compound & space group & case & method & remark & result \\
\hline
gallium aluminum phosphide (GaAlP2) & R3m & - & GGA-PBE & - & elastic tensor component C44 43.25 GPa \\
Al3InP2As2 & Pm & - & GGA-PBE & - & heat of formation -0.5 eV per atom \\
GeBiSbTe4 & - & 2D form & GGA-PBE & doubtful: it includes the strain energy of another functional's geometry & heat of formation -0.1 eV per atom \\
(111) Cu3Au-type MnNi3 surface & - & 4.0 Å film & GGA-PBEsol & doubtful & spin polarisation of the electronic states near the Fermi level -51.02 % \\